DFT (r2SCAN) predicts that IrZn8Ga2 (C2/m) has an electrons per atom (filled shells, Ir 5d) of 8.5, a band centre from the Fermi level (filled shells, Ir 5d) of -3.08 eV, an electrons per atom (filled shells, Zn 3d) of 10, a band centre from the Fermi level (filled shells, Zn 3d) of -7.77 eV, an electrons per atom (filled shells, Ga 4s) of 1.6 and a band centre from the Fermi level (filled shells, Ga 4s) of -6.67 eV.